Simulation summary

compound  system  functional  remark  integrated spin density summed over all Al sites [electrons]  integrated spin density summed over all Hf sites [electrons]  integrated spin density summed over all O sites [electrons]
sapphire (alumina)  defect pair of a native O interstitial and a Hf substitutional on Al (Oᵢ–Hf_{Al}), spin-1/2 center with charge 0 and roughly C1 symmetry  PBEsol on HSE06 geometries  this charge is never the stable one  -0.01  0.02  0.99